Calculated properties

surface-bound CH3NH2 on silicon-terminated CoSi2(111)
functional: rev-vdW-DF2
shortest N–Si bond length between adsorbate and surface: 1.98 Å
length of the C–H bond in the adsorbed state: 1.10 Å
length of the C–N bond in the adsorbed state: 1.49 Å
length of the N–H bond in the adsorbed state: 1.03 Å

SiCl2OCH(CH2N(CH3)2)(CH3) adsorbed on Ni/Si-terminated NiSi(010) (axes b < a < c)
functional: rev-vdW-DF2
remark: the surface itself rearranges
shortest N–Si bond length between adsorbate and surface: 2.09 Å
shortest O–Si bond length between adsorbate and surface: 1.99 Å
shortest bond between an Si atom of the adsorbate and an Si atom of the surface: 2.34 Å
d_C–C of the adsorbed species: 1.52 Å
d_max(C-N) within the adsorbate: 1.50 Å
length of the C–O bond in the adsorbed state: 1.49 Å

CH3N/MoSi2(10-11) (hexagonal phase, Si termination)
functional: rev-vdW-DF2
shortest N–Si bond length between adsorbate and surface: 1.84 Å
shortest N–Mo bond length between adsorbate and surface: 2.24 Å
length of the C–H bond in the adsorbed state: 1.10 Å
length of the C–N bond in the adsorbed state: 1.48 Å

SiClN(CH3)2 adsorbed on Si-terminated C49-TiSi2(021) (axes a < c < b)
functional: rev-vdW-DF2
shortest N–Si bond length between adsorbate and surface: 2.00 Å
shortest bond between an Si atom of the adsorbate and an Si atom of the surface: 2.37 Å
shortest Si–Ti bond length between adsorbate and surface: 2.52 Å
d_max(C-N) within the adsorbate: 1.49 Å
length of the N–Si bond in the adsorbed state: 1.88 Å
length of the Si–Cl bond in the adsorbed state: 2.10 Å